{"compound": "Ca3NCl3", "space_group": "P21/m", "method": "r²SCAN", "E_f [eV atom⁻¹]": -2.20}
{"compound": "NiCo₂MnTe₆", "space_group": "R3", "method": "r²SCAN", "E_f [eV atom⁻¹]": -0.16}
{"compound": "Zn₂Mn(PO₄)₂", "space_group": "P2₁/c", "method": "r2SCAN+U", "E_f [eV atom⁻¹]": -2.30}
{"compound": "C5H9ClN6O2", "space_group": "P21", "method": "r2SCAN+rVV10", "E_f [eV atom⁻¹]": -0.15}
{"compound": "Sr3Cu4Sn4", "space_group": "Immm", "method": "r²SCAN", "E_f [eV atom⁻¹]": -0.41}
{"compound": "Rb₃PS₄", "space_group": "Pnma", "method": "r2SCAN+rVV10", "E_f [eV atom⁻¹]": -1.21}
{"compound": "PdPt₉Al₂", "space_group": "P4/mmm", "method": "r²SCAN", "E_f [eV atom⁻¹]": -0.49}
{"compound": "Ba₃CoPu₂O₉", "space_group": "P3̄m1", "method": "r2SCAN+U", "E_f [eV atom⁻¹]": -2.99}
{"compound": "EuNi₂P₄", "space_group": "Fddd", "method": "r²SCAN", "E_f [eV atom⁻¹]": -0.77}
{"compound": "MnSb₂Se₄", "space_group": "C2/m", "method": "r2SCAN+rVV10", "E_f [eV atom⁻¹]": -0.47}
{"compound": "KTlPuCl6", "space_group": "P-31c", "method": "r2SCAN+rVV10", "E_f [eV atom⁻¹]": -1.98}
{"compound": "RbNaMgCl₄", "space_group": "P2₁/m", "method": "r2SCAN+rVV10", "E_f [eV atom⁻¹]": -2.18}
{"compound": "PuCBr", "space_group": "C2/m", "method": "r2SCAN+rVV10", "E_f [eV atom⁻¹]": -1.11}
{"compound": "K₂Ta₃Cl₉", "space_group": "C2/m", "method": "r2SCAN+rVV10", "E_f [eV atom⁻¹]": -1.81}
{"compound": "FeGa(BO₃)₂", "space_group": "R3̄", "method": "r2SCAN+U", "E_f [eV atom⁻¹]": -2.31}
{"compound": "Rb₂CeAcSe₄", "space_group": "P2/m", "method": "r2SCAN+rVV10", "E_f [eV atom⁻¹]": -2.05}